First-principles data

Co3Cu3Sb2 (P-4m2); MACE-MPA-0 (machine-learned potential); elastic stiffness coefficient c44: 60.28 GPa
Pb3Se2Te (#12), biaxial ε_∥ = -1%, (001) plane; LDA; volume: 28.8 Å³ per atom
Al2B3N2P3 (Cm), +1.5% uniaxial strain along [010]; LDA; volume: 11.8 Å³ per atom
GdRuSn4 (#140); PBE+U; ΔE_f: -0.32 eV/atom
Zr2TaMoC4 (#12), biaxial ε_∥ = +1.5%, (100) plane; r²SCAN; volume: 12.0 Å³ per atom
GeBi2I2 (#166); LDA (remark: doubtful); density of states within about 0.2 eV of the Fermi energy: 0.038 states/eV per atom
TaNbCo6 (P4/mmm); PET-OMAD-S (machine-learned potential); volume: 11.6 Å³ per atom
Cs2TlPb3I9 (#164); PBE; volume: 51.8 Å³ per atom
ordered W0.5Mo0.5O3 (#35), uniaxially strained by +3% along [001]; PBEsol (remark: doubtful); hole effective mass (harmonic mean over directions): 1.480 m_e
Sc2SSe2 (#187); PBE; ρ: 3.655 g/cm^3; average nearest-neighbor distance: 2.625 Å; a-axis lattice constant: 4.121 Å; length of lattice vector c: 8.645 Å; Sc-site bond distance averaged over the first neighbor shell: 2.691 Å
24R-SiC (R3m), +2.4% biaxial strain in the (0001) plane; LDA (remark: doubtful); E(ε) − E(0): 21.18 meV atom⁻¹
high-temperature LaIr2Si2; PBEsol (remark: doubtful); density of states within about 0.2 eV of the Fermi energy: 0.597 states/eV per atom
ordered Pt2Si0.5Ge0.5 (#187); MACE-MPA-0 (machine-learned potential); ΔE_f: -0.35 eV/atom
LaLuO3 (P3m1), +1.5% uniaxial strain along [11-20], other dimensions held; PET-OMat-S (machine-learned potential); lowest q = 0 optical phonon frequency ν_opt (minus sign if imaginary): 91.40 cm-1
rock-salt LiCl (Fm-3m), +1.6% biaxial strain in the (110) plane; GW (G0W0 from PBE); calculated direct band gap: 8.972 eV; vs measured: unstrained LiCl (rock-salt, Fm-3m): band gap = 9.5 eV (approximate)
1T-HfSe2 (#164), biaxial ε_∥ = -0.5%, (0001) plane; r2SCAN+rVV10; hole effective mass (harmonic mean over directions): 0.266 m_e; E(ε) − E(0): 0.649 meV atom⁻¹; direction-averaged in-plane stress σ_ip (positive for tension): -0.765 GPa